Calculated properties

AlTa3Zr2 in No. 65; r²SCAN+rVV10; volume: 19.0 Å³ per atom
ordered Ga0.25Al0.75N in No. 12, biaxial ε∥ = -1.5%, (001) plane; r2SCAN meta-GGA; volume: 8.3 Å³ per atom
Ga4MgV2 in No. 139; DFT-LDA; volume: 14.9 Å³ per atom
BaAg2Si2 in I4/mmm, +2% biaxial strain in the (110) plane; HSE06 hybrid DFT; volume: 22.4 Å³ per atom
HgS3TeZn3 in No. 160, uniaxial [1-100] strain of -0.8%; HSE06 hybrid DFT; volume: 23.3 Å³ per atom
CdN2Na4 in No. 166; r2SCAN meta-GGA; volume: 17.1 Å³ per atom
double perovskite Ba2LuO6Ta; HISS+SOC; volume: 14.6 Å³ per atom
Cu2Ga2ScZr in No. 187; PET-MAD-S 1.6 (machine-learned potential); volume: 16.7 Å³ per atom
TiMo3C2N2 in I4/mmm; r2SCAN meta-GGA; volume: 10.1 Å³ per atom
NiRu3Sc2 in No. 166; DFT-LDA; volume: 14.8 Å³ per atom
As4BePbSiZn in No. 82; r2SCAN meta-GGA; volume: 22.5 Å³ per atom
BaPt5 in P6/mmm; r²SCAN+D3(BJ)-ATM; volume: 19.2 Å³ per atom